With r²SCAN+rVV10, we obtain for the reaction C4H9S* → C4H8 + SH* at a full inhibitor layer of butanethiol (bound by BuSH → C4H9S* + ½ H2; 5.9 per nm²) on bare Mo(110) (1.54 nm² cell) a r(H–S) for the bond formed, product structure of 1.39 Å.
With r²SCAN+rVV10, we obtain for the reaction C6H13S* → C6H12 + SH* at a full inhibitor layer of hexanethiol (bound by HexSH → C6H13S* + ½ H2; 5.7 per nm²) on bare Ru(0001) surface (1.57 nm² supercell) (remark: other bonds change too) a r(H–S) for the bond formed, product structure of 1.38 Å.